First-principles data

Sb2 Sc3 Se1 (space group Immm, no. 71) by r2SCAN+SOC -> average volume per atom 24 Å³ per atom
cubic mercuric fluoride by PBEsol (remark: doubtful) -> isotropic aggregate V$_S$ 1.221 km s⁻¹
monoclinic tungsten diphosphide, +1.5% [100] uniaxial strain by r²SCAN -> wavenumber of the lowest-lying optical phonon at the Brillouin zone centre (negative if imaginary) 135.1 cm⁻¹
Cu5S4Te (space group R3m) by PBEsol -> wavenumber of the lowest-lying optical phonon at the Brillouin zone centre (negative if imaginary) 33.04 cm⁻¹